DFT results

Q: What does LAK on r²SCAN geometries give for a Zn atom (bonded to 4 O; to 5 O without the defect; 2.33 Å from the defect) at an O vacancy holding one H (charge +1; as H on metal; the missing O was bonded to 1 In and 2 Zn; nearest metals Zn at 2.0 Å, In at 2.1 Å, Zn at 2.3 Å, Ga at 2.8 Å and Ga at 3.0 Å) in amorphous InGaZnO4 (remark: such values missed their lab check; a learned potential made the glass)?
A: The ⁶⁷Zn quadrupolar coupling constant C_Q is -16.0 MHz.